Computed values

- am-InGaZnO₄, O atom (bonded to 2 In, 1 Ga and 1 Zn; 2.77 Å from the defect) at an O vacancy holding one H (charge +1; as H on metal; the missing O was bonded to 1 In, 1 Ga and 1 Zn; nearest metals In at 1.9 Å, Ga at 2.3 Å, Zn at 2.4 Å, In at 2.8 Å and In at 3.4 Å): r²SCAN (remark: such values missed their lab check; a learned potential made the glass) ¹⁷O NMR quadrupolar coupling parameter C_Q -2.87 MHz, EFG tensor asymmetry 0.73
- am-In₂O₃, O atom (bonded to 3 In; 3.07 Å from the defect) (the lower in coupling of 2 such) at an O vacancy holding one H (charge +1; as H on metal; the missing O was bonded to 4 In; nearest metals In at 1.9 Å, In at 2.2 Å, In at 2.3 Å, In at 2.5 Å and In at 3.7 Å): HSE06 on r²SCAN geometries (remark: such values missed their lab check; a learned potential made the glass) ¹⁷O NMR quadrupolar coupling parameter C_Q 4.08 MHz
- amorphous indium gallium zinc oxide with an atomic ratio of In:Ga:Zn = 2:3:1, O atom (bonded to 2 In, 1 Ga and 1 Zn; to 2 In and 1 Zn without the defect; 3.63 Å from the defect) at an O vacancy holding one H (charge -1; as H on metal; the missing O was bonded to 2 In and 1 Ga; nearest metals Ga at 1.8 Å, In at 2.2 Å, In at 2.2 Å, Ga at 3.4 Å and In at 3.5 Å): HSE06 on r²SCAN geometries (remark: such values missed their lab check; a learned potential made the glass; it may ionize in a larger cell; metals trap two of the electrons, and in HSE06 such forms are almost never as stable as charge +1; includes a lasting rearrangement of the glass; the sign means little, as η is near 1) ¹⁷O NMR quadrupolar coupling parameter C_Q -3.34 MHz
- amorphous indium gallium zinc oxide with an atomic ratio of In:Ga:Zn = 2:1:1, O atom (bonded to 3 Ga; 3.30 Å from the defect) at an O vacancy holding one H (charge -1; as H on metal; the missing O was bonded to 1 Ga and 2 Zn; nearest metals Zn at 1.6 Å, Ga at 1.6 Å, Zn at 2.2 Å, Zn at 2.6 Å and In at 3.3 Å): r²SCAN (remark: such values missed their lab check; a learned potential made the glass; the structure isn't a minimum in HSE06; it may ionize in a larger cell; metals trap two of the electrons, and in HSE06 such forms are almost never as stable as charge +1) ¹⁷O NMR quadrupolar coupling parameter C_Q 4.36 MHz, EFG tensor asymmetry 0.58
- amorphous indium gallium zinc oxide with an atomic ratio of In:Ga:Zn = 3:1:1, O atom (bonded to 4 Zn; 3.09 Å from the defect) at an O vacancy holding two H (charge +2; as one H on metal and a hydroxyl; the missing O was bonded to 1 In and 3 Zn; nearest metals In at 2.0 Å, Zn at 2.1 Å, Zn at 2.3 Å, Zn at 2.8 Å and Zn at 3.1 Å): r²SCAN (remark: such values missed their lab check; a learned potential made the glass; the sign means little, as η is near 1) ¹⁷O NMR quadrupolar coupling parameter C_Q -0.72 MHz, EFG tensor asymmetry 0.92
- amorphous In-Ga-Zn oxide (In:Ga:Zn = 2:2:1), O atom (bonded to 1 In, 1 Ga and 1 Zn at 1.85 to 2.13 Å), defect-free, quenched sample 1: r²SCAN (remark: such values missed their lab check; a learned potential made the glass) ¹⁷O NMR quadrupolar coupling parameter C_Q 4.97 MHz, EFG tensor asymmetry 0.13
- amorphous indium gallium zinc oxide with an atomic ratio of In:Ga:Zn = 4:2:3, O atom (bonded to 3 In; 2.45 Å from the defect) at an O vacancy holding two H (charge 0; as two H on metals; the missing O was bonded to 2 In and 2 Ga; nearest metals Ga at 1.7 Å, Ga at 2.2 Å, In at 2.4 Å, In at 2.4 Å and Zn at 3.6 Å): LAK on r²SCAN geometries (remark: such values missed their lab check; a learned potential made the glass) ¹⁷O NMR quadrupolar coupling parameter C_Q 5.45 MHz
- amorphous InGaO_x (In/Ga = 3/1), O atom (bonded to 2 In and 1 Ga; 3.39 Å from the defect) at interstitial H (charge +1; as a hydroxyl; nearest metals In at 2.5 Å, In at 2.7 Å, In at 2.7 Å, In at 2.9 Å and In at 3.0 Å): r²SCAN (remark: such values missed their lab check; a learned potential made the glass; includes a lasting rearrangement of the glass) ¹⁷O NMR quadrupolar coupling parameter C_Q 5.47 MHz, EFG tensor asymmetry 0.07
- amorphous GaZnO_x (Ga/Zn = 1/2), O atom (bonded to 2 Ga and 2 Zn at 1.89 to 2.12 Å), quenched sample no. 1, free of defects: r²SCAN with semicore states (remark: such values missed their lab check; a learned potential made the glass) ¹⁷O NMR quadrupolar coupling parameter C_Q 1.17 MHz
- amorphous InGaO_x (In/Ga = 2/1), O atom (bonded to 3 In and 1 Ga at 1.94 to 2.24 Å), quenched sample no. 2, free of defects: r²SCAN (remark: such values missed their lab check; a learned potential made the glass) ¹⁷O NMR quadrupolar coupling parameter C_Q 2.41 MHz, EFG tensor asymmetry 0.57
- amorphous In-Ga-Zn oxide (In:Ga:Zn = 1:2:1), O atom (bonded to 2 Ga and 1 Zn; 3.00 Å from the defect) at an O vacancy (charge +2; the missing O was bonded to 1 In, 1 Ga and 1 Zn; nearest metals Zn at 2.1 Å, Ga at 2.7 Å, In at 2.9 Å, Zn at 3.4 Å and Ga at 3.5 Å): r²SCAN (remark: such values missed their lab check; a learned potential made the glass; includes a lasting rearrangement of the glass) ¹⁷O NMR quadrupolar coupling parameter C_Q -3.83 MHz, EFG tensor asymmetry 0.63
- am-Ga₂O₃, O atom (bonded to 3 Ga; 3.77 Å from the defect) at interstitial H (charge +1; as a hydroxyl; nearest metals Ga at 2.4 Å, Ga at 2.6 Å, Ga at 2.6 Å, Ga at 3.1 Å and Ga at 3.4 Å): LAK on r²SCAN geometries (remark: such values missed their lab check; a learned potential made the glass; includes a lasting rearrangement of the glass) ¹⁷O NMR quadrupolar coupling parameter C_Q 5.63 MHz
- amorphous In-Ga-Zn oxide (In:Ga:Zn = 1:1:4), O atom (bonded to 1 In and 3 Zn; 2.95 Å from the defect) at an O vacancy (charge 0; the missing O was bonded to 4 Zn; nearest metals Zn at 1.7 Å, Zn at 1.9 Å, Zn at 1.9 Å, Zn at 3.0 Å and In at 3.4 Å): LAK on r²SCAN geometries (remark: such values missed their lab check; a learned potential made the glass) ¹⁷O NMR quadrupolar coupling parameter C_Q 1.56 MHz
- amorphous indium gallium zinc oxide with an atomic ratio of In:Ga:Zn = 1:1:2, O atom (bonded to 1 In, 1 Ga and 1 Zn at 1.84 to 2.08 Å), quenched sample no. 4, free of defects: r²SCAN with semicore states (remark: such values missed their lab check; a learned potential made the glass) ¹⁷O NMR quadrupolar coupling parameter C_Q 4.00 MHz